First-principles data

| Compound | System | Functional | Remark | Result |
|---|---|---|---|---|
| HCl on fluorinated m-HfO$_2$(001) (7.6 bridging F/nm²) | coverage 0.95 per nm², reacted: split into Cl (on Hf) and H (on O), 1 Cl-H bond opened | r2SCAN+rVV10 | one of several forms of this termination; the surface is metastable, as it has a lower form | nonlocal dispersion contribution to the adsorption energy -0.19 eV |
| gaseous CoCl(CO)3⁻ | anion of: tricarbonylchlorocobalt | ωB97M-V//ωB97X-D3(BJ) | - | spin multiplicity of the ground state 2 |